DFT results

r²SCAN, with independent particles run on BaSbAs (P21/m) finished: k (film, λ = 365 nm) = 1.83, n_film(365 nm) = 2.47
r²SCAN+U with the gap of HSE06, with independent particles run on O5 Sr1 V2 (Pmmn) finished: k (film, λ = 365 nm) = 0.05, n_film(365 nm) = 2.19
r²SCAN with the gap of HSE06, with independent particles run on Cd1 Mg2 Sb6 Sr3 Zn3 (Pnma) finished: k (film, λ = 365 nm) = 2.81, n_film(365 nm) = 3.46
r²SCAN with the gap of HSE06, with independent particles run on NaPb2LaSnSe5 (P1) finished: k (film, λ = 365 nm) = 2.22, n_film(365 nm) = 3.90
r²SCAN with the gap of HSE06, with independent particles run on Ca3Al2Sb4 (Pnnm) finished: k (film, λ = 365 nm) = 2.54, n_film(365 nm) = 3.96
r²SCAN, with independent particles run on Be4 O7 Sb1 (F-43m) finished: k (film, λ = 365 nm) = 0.03, n_film(365 nm) = 1.55
r²SCAN+rVV10 with the gap of HSE06, with independent particles run on Pd1 Se1 Si1 (Pca2_1) finished: k (film, λ = 365 nm) = 3.02, n_film(365 nm) = 3.52
r²SCAN with the gap of HSE06, with independent particles run on Ag1 P2 Se6 V1 (P1) finished: k (film, λ = 365 nm) = 0.85, n_film(365 nm) = 3.26
r²SCAN, with independent particles run on Bi1 Ga4 Sb3 (R3m) finished: k (film, λ = 365 nm) = 2.32, n_film(365 nm) = 4.02
r²SCAN with the gap of HSE06, with independent particles run on ordered Hf0.5Ti0.5O2 (Pca2_1) finished: k (film, λ = 365 nm) = 0.00, n_film(365 nm) = 2.45
r²SCAN with the gap of HSE06, with independent particles run on Hf2Zr2Os2PdPtSb4 (Pmm2) finished: k (film, λ = 365 nm) = 2.73, n_film(365 nm) = 4.17
r²SCAN+rVV10 with the gap of HSE06, with independent particles run on Fe1 Se1 Te1 (Pmn2_1) finished: k (film, λ = 365 nm) = 2.32, n_film(365 nm) = 3.70
r²SCAN with the gap of HSE06, with independent particles run on TiNb3O6 (R-3) finished: k (film, λ = 365 nm) = 1.35, n_film(365 nm) = 2.99
r²SCAN with the gap of HSE06, with independent particles run on Bi1 Hf2 Ir2 Pt1 Sc1 Sn1 Te1 (Imm2) finished: k (film, λ = 365 nm) = 2.46, n_film(365 nm) = 3.94
r²SCAN+rVV10 with the gap of HSE06, with independent particles run on ordered LiIn1.75Al0.25GeSb (R3m) finished: k (film, λ = 365 nm) = 2.60, n_film(365 nm) = 4.05
r²SCAN with the gap of HSE06, with independent particles run on Ni1 O2 (C2/m) finished: k (film, λ = 365 nm) = 2.10, n_film(365 nm) = 4.02